Calculated properties

Formula & Method & Remark & Result \\
\hline
a-SiCaON (29 at.% Si, 11.3 at.% Ca, 40.6 at.% O and 19.1 at.% N) & r²SCAN+rVV10 & a learned potential made the glass & harmonic vibrational heat capacity per unit mass at 500 K 0.922 J/(g K); harmonic vibrational heat capacity per unit mass at 600 K 0.977 J/(g K) \\
a-Si–Sb–Se (15 at.% Si, 15 at.% Sb and 70 at.% Se) & r²SCAN+rVV10 & a learned potential made the glass & harmonic vibrational heat capacity per unit mass at 500 K 0.312 J/(g K); harmonic vibrational heat capacity per unit mass at 600 K 0.315 J/(g K) \\
amorphous Ge23Sn14Si6Te57 & r²SCAN+rVV10 & a learned potential made the glass & harmonic vibrational heat capacity per unit mass at 100 K 0.182 J/(g K); harmonic vibrational heat capacity per unit mass at 150 K 0.205 J/(g K); harmonic vibrational heat capacity per unit mass at 200 K 0.215 J/(g K); harmonic vibrational heat capacity per unit mass at 250 K 0.220 J/(g K); harmonic vibrational heat capacity per unit mass at 300 K 0.224 J/(g K); harmonic vibrational heat capacity per unit mass at 400 K 0.227 J/(g K) \\
amorphous aluminum phosphorus silicon boron oxide (P/(Al+P+Si+B) = 0.14, Si/(Al+P+Si+B) = 0.11, B/(Al+P+Si+B) = 0.07) & r²SCAN+rVV10 & a learned potential made the glass & harmonic vibrational heat capacity per unit mass at 500 K 1.01 J/(g K); harmonic vibrational heat capacity per unit mass at 600 K 1.07 J/(g K) \\
amorphous Ge40In17Te43 & r²SCAN+rVV10 & a learned potential made the glass & harmonic vibrational heat capacity per unit mass at 500 K 0.238 J/(g K); harmonic vibrational heat capacity per unit mass at 600 K 0.239 J/(g K) \\
amorphous Si22Se78 & r²SCAN+rVV10 & a learned potential made the glass & harmonic vibrational heat capacity per unit mass at 500 K 0.355 J/(g K); harmonic vibrational heat capacity per unit mass at 600 K 0.359 J/(g K) \\
Co–Nb–Al–Si amorphous alloy (58 at.% Co, 18 at.% Nb, 7 at.% Al and 17 at.% Si) & r2SCAN & a learned potential made the glass; some cells are partly ordered & harmonic vibrational heat capacity per unit mass at 100 K 0.218 J/(g K); harmonic vibrational heat capacity per unit mass at 150 K 0.301 J/(g K); harmonic vibrational heat capacity per unit mass at 200 K 0.348 J/(g K); harmonic vibrational heat capacity per unit mass at 250 K 0.374 J/(g K); harmonic vibrational heat capacity per unit mass at 300 K 0.390 J/(g K); harmonic vibrational heat capacity per unit mass at 400 K 0.408 J/(g K) \\
amorphous Ge8Te60S32 & r²SCAN+rVV10 & a learned potential made the glass & harmonic vibrational heat capacity per unit mass at 500 K 0.263 J/(g K); harmonic vibrational heat capacity per unit mass at 600 K 0.265 J/(g K) \\
a-Zr–Ti–N (72 at.% Zr, 18 at.% Ti and 10 at.% N) & r2SCAN & a learned potential made the glass; some cells are partly ordered & harmonic vibrational heat capacity per unit mass at 100 K 0.207 J/(g K); harmonic vibrational heat capacity per unit mass at 150 K 0.256 J/(g K); harmonic vibrational heat capacity per unit mass at 200 K 0.281 J/(g K); harmonic vibrational heat capacity per unit mass at 250 K 0.295 J/(g K); harmonic vibrational heat capacity per unit mass at 300 K 0.304 J/(g K); harmonic vibrational heat capacity per unit mass at 400 K 0.314 J/(g K) \\
amorphous Si66Ba18Al16 oxynitride with 59% N & r²SCAN+rVV10 & a learned potential made the glass & harmonic vibrational heat capacity per unit mass at 500 K 0.699 J/(g K); harmonic vibrational heat capacity per unit mass at 600 K 0.742 J/(g K) \\
a-In–As–Te (12 at.% In, 26 at.% As and 62 at.% Te) & r²SCAN+rVV10 & a learned potential made the glass & harmonic vibrational heat capacity per unit mass at 500 K 0.220 J/(g K); harmonic vibrational heat capacity per unit mass at 600 K 0.220 J/(g K) \\
amorphous tin silicon oxide (Sn$_{0.74}$Si$_{0.26}$O$_2$) & r²SCAN+rVV10 & a learned potential made the glass & harmonic vibrational heat capacity per unit mass at 500 K 0.507 J/(g K); harmonic vibrational heat capacity per unit mass at 600 K 0.529 J/(g K) \\
a-SiN (atomic ratio Si:N = 93:7, density 2.479 g/cm³) & r²SCAN+rVV10 & a learned potential made the glass & harmonic vibrational heat capacity per unit mass at 100 K 0.285 J/(g K); harmonic vibrational heat capacity per unit mass at 150 K 0.447 J/(g K); harmonic vibrational heat capacity per unit mass at 200 K 0.571 J/(g K); harmonic vibrational heat capacity per unit mass at 250 K 0.658 J/(g K); harmonic vibrational heat capacity per unit mass at 300 K 0.719 J/(g K); harmonic vibrational heat capacity per unit mass at 400 K 0.793 J/(g K) \\
W–Y amorphous alloy (53 at.% W and 47 at.% Y) & r2SCAN & a learned potential made the glass; the alloy has partly unmixed & harmonic vibrational heat capacity per unit mass at 500 K 0.177 J/(g K); harmonic vibrational heat capacity per unit mass at 600 K 0.178 J/(g K) \\
amorphous lanthanum tantalum oxide (Ta/(La+Ta) = 0.3) & r²SCAN+rVV10 & a learned potential made the glass & harmonic vibrational heat capacity per unit mass at 500 K 0.355 J/(g K); harmonic vibrational heat capacity per unit mass at 600 K 0.364 J/(g K) \\
a-In$_2$O$_3$-SnO$_2$-ZnO (23.7 mol% ZnO and 13 mol% SnO$_2$, balance In$_2$O$_3$) & r²SCAN+rVV10 & a learned potential made the glass & harmonic vibrational heat capacity per unit mass at 500 K 0.428 J/(g K); harmonic vibrational heat capacity per unit mass at 600 K 0.439 J/(g K) \\
amorphous tantalum silicon lanthanum oxide (Si/(Ta+Si+La) = 0.12, La/(Ta+Si+La) = 0.09) & r²SCAN+rVV10 & a learned potential made the glass & harmonic vibrational heat capacity per unit mass at 100 K 0.136 J/(g K); harmonic vibrational heat capacity per unit mass at 150 K 0.198 J/(g K); harmonic vibrational heat capacity per unit mass at 200 K 0.245 J/(g K); harmonic vibrational heat capacity per unit mass at 250 K 0.282 J/(g K); harmonic vibrational heat capacity per unit mass at 300 K 0.309 J/(g K); harmonic vibrational heat capacity per unit mass at 400 K 0.347 J/(g K) \\
amorphous silicon potassium zinc oxide (K/(Si+K+Zn) = 0.3, Zn/(Si+K+Zn) = 0.2) & r²SCAN+rVV10 & a learned potential made the glass; the cells have voids & harmonic vibrational heat capacity per unit mass at 100 K 0.316 J/(g K); harmonic vibrational heat capacity per unit mass at 150 K 0.437 J/(g K); harmonic vibrational heat capacity per unit mass at 200 K 0.531 J/(g K); harmonic vibrational heat capacity per unit mass at 250 K 0.606 J/(g K); harmonic vibrational heat capacity per unit mass at 300 K 0.666 J/(g K); harmonic vibrational heat capacity per unit mass at 400 K 0.756 J/(g K) \\
a-HfAlON (23 at.% Hf, 16.6 at.% Al, 39.2 at.% O and 21.1 at.% N) & r²SCAN+rVV10 & a learned potential made the glass & harmonic vibrational heat capacity per unit mass at 500 K 0.396 J/(g K); harmonic vibrational heat capacity per unit mass at 600 K 0.413 J/(g K) \\
W–Zr amorphous alloy (71 at.% W and 29 at.% Zr) & r2SCAN & a learned potential made the glass; some cells are partly ordered & harmonic vibrational heat capacity per unit mass at 100 K 0.115 J/(g K); harmonic vibrational heat capacity per unit mass at 150 K 0.136 J/(g K); harmonic vibrational heat capacity per unit mass at 200 K 0.145 J/(g K); harmonic vibrational heat capacity per unit mass at 250 K 0.150 J/(g K); harmonic vibrational heat capacity per unit mass at 300 K 0.153 J/(g K); harmonic vibrational heat capacity per unit mass at 400 K 0.155 J/(g K) \\
amorphous tantalum hafnium niobium oxide (Hf/(Ta+Hf+Nb) = 0.19, Nb/(Ta+Hf+Nb) = 0.08) & r²SCAN+rVV10 & a learned potential made the glass & harmonic vibrational heat capacity per unit mass at 500 K 0.353 J/(g K); harmonic vibrational heat capacity per unit mass at 600 K 0.366 J/(g K) \\
amorphous aluminum magnesium strontium oxide (Mg/(Al+Mg+Sr) = 0.14, Sr/(Al+Mg+Sr) = 0.06) & r²SCAN+rVV10 & a learned potential made the glass & harmonic vibrational heat capacity per unit mass at 100 K 0.235 J/(g K); harmonic vibrational heat capacity per unit mass at 150 K 0.400 J/(g K); harmonic vibrational heat capacity per unit mass at 200 K 0.544 J/(g K); harmonic vibrational heat capacity per unit mass at 250 K 0.662 J/(g K); harmonic vibrational heat capacity per unit mass at 300 K 0.755 J/(g K); harmonic vibrational heat capacity per unit mass at 400 K 0.881 J/(g K) \\
amorphous hafnium aluminum titanium oxide (Al/(Hf+Al+Ti) = 0.36, Ti/(Hf+Al+Ti) = 0.25) & r²SCAN+rVV10 & a learned potential made the glass & harmonic vibrational heat capacity per unit mass at 100 K 0.148 J/(g K); harmonic vibrational heat capacity per unit mass at 150 K 0.238 J/(g K); harmonic vibrational heat capacity per unit mass at 200 K 0.313 J/(g K); harmonic vibrational heat capacity per unit mass at 250 K 0.371 J/(g K); harmonic vibrational heat capacity per unit mass at 300 K 0.415 J/(g K); harmonic vibrational heat capacity per unit mass at 400 K 0.474 J/(g K) \\
amorphous Zn58Ga22W20 oxide & r²SCAN+rVV10 & a learned potential made the glass & harmonic vibrational heat capacity per unit mass at 100 K 0.202 J/(g K); harmonic vibrational heat capacity per unit mass at 150 K 0.281 J/(g K); harmonic vibrational heat capacity per unit mass at 200 K 0.341 J/(g K); harmonic vibrational heat capacity per unit mass at 250 K 0.385 J/(g K); harmonic vibrational heat capacity per unit mass at 300 K 0.418 J/(g K); harmonic vibrational heat capacity per unit mass at 400 K 0.462 J/(g K) \\